First-principles data

According to r2SCAN ΔSCF on r2SCAN+rVV10 geometries, a surface Zn atom (bonded to 3 O, and to N of the adsorbate; 1.2 Å below the adsorbate-free surface's top heavy atom) beside intact adsorbed SiMe3(NMe2) on hydroxylated wurtzite ZnO(0001), with 5.6 bridging OH per nm² (coverage 0.92 per nm²) (remark: its lab check passed, but had no case like this; the slab has an unscreened polarization field; the slab's own field lowers the top's lines by roughly 0.2 eV against the substrate's; its calibration, in a metal, may not carry over; a bond of the surface opens) has a Zn 2p3/2 binding energy (referenced to the vacuum level of the adsorbate-free surface, calibrated to one measured line) of 1024.80 eV.